Computed values

crystal, system, theory, remark, transition level above valence band of Si (0/-1) [eV], transition level below conduction band of Si (0/-1) [eV], transition level above valence band of amorphous SiO2 (0/-1) [eV], transition level below conduction band of amorphous SiO2 (0/-1) [eV]
"three-coordinated Si dangling-bond site (all three neighbours O) near the interface of SiO2 on a Si(110) substrate, interface model 2", "z = 3.5 Å into amorphous SiO2, with z = 0 at interface 1", DFT-HSE06, one site in one model; one charge is only metastable; this method missed its lab check, 1.98, -0.85, 5.64, 1.83